Computed values

[vdW-DF3-opt2] intermetallic Zr2Zn3 (Cmcm, #63) (remark: doubtful: it includes the strain energy of another functional's geometry): heat of formation = -0.28 eV per atom
[HSE06] TiSiC2 (Pmc21): heat of formation = -0.22 eV per atom
[HSE06] intermetallic Ca6AuZn5 (Cmmm, #65) (remark: doubtful: it includes the strain energy of another functional's geometry): heat of formation = -0.27 eV per atom
[HSE06] Zr4AuIn3 (P4/mmm) (remark: doubtful: it includes the strain energy of another functional's geometry): heat of formation = -0.44 eV per atom